* Ge dangling bond (backed by two Si and one Ge) with added OH near the interface of SiO2 on relaxed Si0.5Ge0.5(001), d_int = 0.5 Å (in Si0.5Ge0.5, from interface #2): HSE06 hybrid DFT (remark: one site in one model; a metastable level; a lower structure may be missing; the passivant doesn't stay bonded at the defect; the defect moves or rebonds away from this site; its rebonding leaves an atom further out short of a bond; its depth differs with its charge; this method missed its lab check) energy of the -1/-2 transition level relative to the valence-band edge of Si0.5Ge0.5 0.85 eV